Relaxed structures from a DFT study of the gas-phase protolysis MoH(O)2Br + H2 → MoH2(O)2 + HBr

They can include metastable forms and fragments. Learned potentials proposed many of the starting structures.

The products' complex (1 Br, 3 H, 1 Mo and 2 O atoms, singlet), relaxed in ωB97X-D3(BJ):
7
pbc="F F F"
Mo -0.401 -0.669 -0.049
Br 1.518 1.281 -0.076
H 1.168 -1.189 -0.514
O -0.724 -1.635 1.275
O -1.328 -1.094 -1.373
H -1.086 0.828 0.413
H 0.852 2.478 0.324
